Simulation summary

| formula | space group | functional | result |
|---|---|---|---|
| BeCd3Se4 | I-42m, No. 121 | HSE06+D3 | computed direct band gap 2.16 eV; ρ_calc 5.66 g/cm^3 |
| BiScS3 | Pnma | HSE06 hybrid DFT | computed direct band gap 2.24 eV |
| Nb2NiMg2O8 | C2/c, No. 15 | HSE06 hybrid DFT | computed direct band gap 4.74 eV |
| CoY3O6 | R-3, No. 148 | HSE06 hybrid DFT | computed direct band gap 4.53 eV |